Calculated properties

ZnGeSe2 (space group P3m1) was studied in r2SCAN and r2SCAN+rVV10 (remark: signs depend on the cell's orientation), where its electro-optic coefficient r51 equals 11.8 pm/V, its electro-optic coefficient r33 equals 7.61 pm/V, its electro-optic coefficient r22 equals -7.33 pm/V and its electro-optic coefficient r13 equals 4.43 pm/V.